Calculated properties

Within VASP (PBE), Sb in Cu at 430 °C and −0.7 GPa (remark: positive pressure is hydrostatic tension) is found to have a solute-vacancy binding energy Eb of 0.521 eV, an impurity–vacancy exchange barrier of 0.445 eV, a diffusion activation energy Q_solute of 1.44 eV and a log10 impurity diffusivity [cm^2/s] of -12.34.
solute Sb in host Ag (T = 228 °C) was studied in GGA-PBEsol, where its solute-vacancy binding energy Eb equals 0.222 eV, its impurity–vacancy exchange barrier equals 0.509 eV and its solute relaxation volume equals 6.74 Å³.
Within VASP (PBE), solute Sn in host Cu (T = 300 °C) is found to have a solute-vacancy binding energy Eb of 0.393 eV, a solute relaxation volume of 11.8 Å³, a jump attempt frequency of 3.03 THz and a log10 impurity diffusivity [cm^2/s] of -15.31.
solute Tl in host Cu (T = 425 °C, +1.4 GPa applied) was studied in our DFT code (LDA) (remark: positive pressure is hydrostatic tension), where its solute-vacancy binding energy Eb equals 0.466 eV, its impurity–vacancy exchange barrier equals 0.313 eV, its diffusion activation energy Q_solute equals 1.67 eV and its log10 impurity diffusivity [cm^2/s] equals -14.10.
solute Hf in host Rh (T = 600 °C, −0.8 GPa applied) was studied in VASP (PBE) (remark: positive pressure is hydrostatic tension), where its solute-vacancy binding energy Eb equals 0.0671 eV, its impurity–vacancy exchange barrier equals 0.960 eV, its solute relaxation volume equals 5.49 Å³ and its log10 impurity diffusivity [cm^2/s] equals -19.54.
Within GGA-PBEsol, solute Pb in host Ag (T = 375 °C) is found to have a solute-vacancy binding energy Eb of 0.256 eV and a jump attempt frequency of 1.63 THz.
Within VASP (PBE), Ge in Cu at 550 °C and −0.8 GPa (remark: positive pressure is hydrostatic tension) is found to have a solute-vacancy binding energy Eb of 0.295 eV, an impurity–vacancy exchange barrier of 0.478 eV and a log10 impurity diffusivity [cm^2/s] of -12.09.
Within our DFT code (LDA), solute Pb in host Al (T = 110 °C) is found to have a solute-vacancy binding energy Eb of 0.407 eV, a jump attempt frequency of 1.48 THz and a log10 impurity diffusivity [cm^2/s] of -13.18.